DFT-PBE predicts that Li2AlCrS4 in P2/c has a maximum local moment m_max of 2.60 μB, a net magnetization of 0.00 T and a FM stabilisation energy against the most favourable competing order of -19 meV per magnetic atom.

G0W0@r2SCAN predicts that SrCaO2 in I41/amd has a theoretical minimum direct gap minus fundamental gap from G0W0, excluding exciton binding of 0.00 eV.

DFT-PBE predicts that hexagonal V2YB6 in P6/mmm has an average volume per atom of 9 A^3/atom.

r2SCAN+U predicts that triclinic Fe3Li5Si2O10 in P-1 has a magnetic moment of 0.0 Bohr magnetons per atom.